Calculated properties

aqueous reaction with reactants HF and InCl2(SbH2)(H2O) and products InFCl2(H2O) and SbH3, 1 M in pure H2O, no dissociation, no explicit solvent waters by ωB97M-V/C-PCM//B3LYP-D4 (remark: checked against only a few measurements) → Gibbs free energy of reaction at 25 °C 33.8 kJ/mol